Simulation summary

At the r²SCAN on HSE06 geometries level, a N(O) center in monoclinic HfO2 (q = 0, S = 1/2, 3-fold coordinated O site with a mean Hf–O distance of 2.08 Å, approximate C1 symmetry) (remark: this charge is never the stable one) shows a total spin-up minus spin-down population of the Hf atoms of -0.01 electrons, a total spin-up minus spin-down population of the N atoms of 0.82 electrons and a total spin-up minus spin-down population of the O atoms of 0.18 electrons.
According to rev-vdW-DF2, the band of the Si-C stretch of CH3 bonded to Si (mixed with the skeletal bend at Si bonded to C and three N; rock of CH3 bonded to Si; the lower in wavenumber of 2 such; one mode per cell) at the reacting site after the step N-H* + SiMe2(NMe2)2 → N-SiMe(NMe2)2* + CH4 on β-Si3N4(0001) functionalized with NH2 at 6.0/nm² and NH at 6.0/nm² (slab model with a cell area of 1.5 nm²) (remark: not checked against measurements; the product may have lower forms) has an IR intensity per cell with the field normal to the surface of 3.2 km/mol.
At the HSE06 on r²SCAN geometries level, an O atom (bonded to 1 In, 1 Ga and 2 Zn at 1.89 to 2.18 Å) in amorphous In-Ga-Zn oxide (In:Ga:Zn = 1:1:2) (defect-free, quenched sample 4) (remark: such values missed their lab check; a learned potential made the glass) shows a ¹⁷O quadrupole coupling C_Q (eQV_zz/h) of 1.94 MHz.
At the detailed balance with unit sticking on optB88-vdW//rev-vdW-DF2 level, the CH2NH/HfSi(210) adsorption system (Si-terminated surface, crystal axes chosen so that b < c < a) (remark: the same calculation in rev-vdW-DF2 missed its lab check on binding energies) shows a log₁₀ of the desorption rate coefficient in s⁻¹ at 200 °C of -1.3, a log₁₀ of the desorption rate coefficient in s⁻¹ at 300 °C of 2.0 and a log₁₀ of the desorption rate coefficient in s⁻¹ at 400 °C of 4.3.